DFT results

Compound; Space group; System; Functional; Remark; Result; experiment
Pd4In; Imma; -; LDA; doubtful: it includes the strain energy of another functional's geometry; enthalpy of formation -0.28 eV/atom; -
USbBi; P4/nmm; -; LDA (VWN); -; "density of states within about 0.4 eV of the Fermi energy 2.324 states/eV per atom; highest spin magnetic moment among all atomic sites 1.944 Bohr magnetons"; -
Ta3Pt2; I4/mmm; -; EAM (force field); doubtful: it relaxed to a cell whose proportions differ from the given one's by over 8%; lowest optical-branch frequency at the BZ center (negative for an imaginary mode) 77.98 cm^-1; -
Ga2Al8P4Sb5As; C2; +2% (001) biaxial strain; HSE06; -; "cell length a 5.942 Å; b-axis lattice constant 29.82 Å; cell length c 5.715 Å; volumetric mass density 3.814 g/cm3; nearest-neighbor distance averaged over all atoms 2.497 Å; shortest Ga–X distance (X in the first shell) 2.454 Å"; -
TaNbWRu3; P4mm; -; r2SCAN; -; density of states within about 0.2 eV of the Fermi energy 0.820 states/eV per atom; -
Pb3HgS4; P-43m; -; HSE06; -; electron effective mass m* 0.26 m_0; -
Cu8In2SnPbSb4; Cmmm; -; PBEsol; doubtful: it relaxed to a cell whose proportions differ from the given one's by over 8%; volume 19.2 Å³ per atom; -
zincblende beryllium selenide; -; -3% biaxial strain parallel to (111), zero out-of-plane strain; HSE06; -; electron effective mass m* 0.32 m_0; -
ScFeSb; P63mc; spins ferromagnetic; PBEsol; -; magnetic moment 0.47 μ_B/atom; -
luzonite Cu3AsS4; -; at p = 4.5 GPa; r2SCAN; -; "onset energy of strong light absorption (abs. coeff. 10/μm) 0.911 eV; optical reflectivity at a wavelength of 589 nm 28.18 %; n at 589 nm 3.108; optical constant k at λ = 589 nm 0.659; n at 193 nm 2.237; optical constant k at λ = 193 nm 1.385"; Cu3AsS4 (enargite, Pmn21) at ambient pressure: refractive index = 3.089 (middle principal value)
AgH4C2N3S2; P21/c; -; evGW0@r2SCAN; -; calculated E_g (direct) 4.448 eV; -
ScTi2InN; P4/mmm; -; BEEF-vdW; -; bulk modulus K 133 GPa; -